Calculated properties

formula; space group; case; method; remark; highest phonon wavenumber at q = 0 (without LO–TO splitting) [1/cm]
SrLi2Pd; No. 63; -; DFT (PBEsol); without LO-TO splitting; 357
TaSbO5; Pmc21; -; PET-OMat-S (machine-learned potential); "doubtful; without LO-TO splitting"; 959
CsCl-type RuGa; -; (001) plane strained biaxially by -0.75%; DFT (PBEsol); without LO-TO splitting; 229
SrRhBr6; No. 166; -; DFT (PBEsol); without LO-TO splitting; 238